DFT results

According to r2SCAN with HSE06 band edges, the Sb_Mg defect in orthorhombic ordered Mg0.5Zn0.5O in Pmc21 (ordered alloy) (remark: an unsure finite-size correction; such peaks were too low in GaN) has an emission peak energy for radiative electron capture in charge state +3 of 1.10 eV.